Within RPBE on r²SCAN geometries, vacancy-mediated migration of La in Al<sub>2</sub>Cu [No. 140] (substitutional on the Al site, paired with an Al vacancy, chemical potentials limited by the elemental phases or spontaneous vacancy formation, competing compounds neglected) (remark: the same calculation in r2SCAN missed its lab check; an upper bound; diffusion in real samples may be far faster) is found to have a Cu-rich activation energy for diffusion via equilibrium vacancies of 1.53 eV and an Al-rich activation energy for diffusion via equilibrium vacancies of 1.76 eV.